Calculated properties

DD-PBE0 on HSE06 geometries gives the O self-interstitial neighboring a Ge-on-Y substitution in cubic Y2O3 (charge +2, spin 1/2, on the Y site with 6 O at a mean 2.28 Å, about C1 symmetry, nucleus: Y with 6 O at 2.21 to 2.41 Å, 2.33 Å from the atom with the most spin) (remark: the isotropic part lacks core polarization) an isotropic part of the ⁸⁹Y hyperfine tensor of 5.42 MHz and an anisotropic ⁸⁹Y hyperfine parameter b (A∥ = a + 2b) of 0.19 MHz.
HSE06 gives an Y-on-Al substitution neighboring a N-on-O substitution in α-Al2O3 (charge 0, spin 1/2, about C1 symmetry, nucleus: Y with 5 O at 2.06 to 2.28 Å and 1 N at 2.31 Å, part of the defect, 2.31 Å from the atom with the most spin) (remark: the isotropic part lacks core polarization) an isotropic part of the ⁸⁹Y hyperfine tensor of -30.5 MHz and an anisotropic ⁸⁹Y hyperfine parameter b (A∥ = a + 2b) of -7.08 MHz.